Simulation summary

Q: What does HSE06 give for a Si vacancy near the interface of SiO2 on the polar faces of 4H-SiC (model 4) (1.3 Å into the 4H-SiC from interface 2, the C face, (000-1), of 4H-SiC against SiO2, at a site bonded to 4 C) (remark: one site in one model; a metastable level; the defect moves or rebonds away from this site; includes a wider rearrangement of the stack; its rebonding leaves an atom further out short of a bond; not converged with the cell's size; this method missed its lab check; includes rebonding)?
A: The E$_{opt}$(+1 → 0) above E$_{V}$ of 4H-SiC is 3.11 eV, the relaxation energy after the vertical transition from charge +1 to 0 is 0.53 eV, the E$_{opt}$(0 → +1) above E$_{V}$ of 4H-SiC is 1.65 eV, the relaxation energy after the vertical transition from charge 0 to +1 is 0.94 eV and the ΔQ (+1/0) is 3.8 amu^½ Å.